{"compound": "Sr4As2O", "space_group": "#139", "method": "r2SCAN+rVV10", "pressure derivative of the highest mode frequency [cm-1/GPa]": 13.0, "Grueneisen coefficient of the highest-lying vibrational mode": 1.87, "lowest mode gamma of vibrations at 50 cm-1 or higher": -0.18, "incompressibility [GPa]": 53}
{"compound": "thortveitite-type In2Ge2O7", "space_group": "#12", "method": "DFT (r2SCAN)", "pressure derivative of the highest mode frequency [cm-1/GPa]": 5.4, "Grueneisen coefficient of the highest-lying vibrational mode": 0.78, "lowest mode gamma of vibrations at 50 cm-1 or higher": -1.25, "incompressibility [GPa]": 147}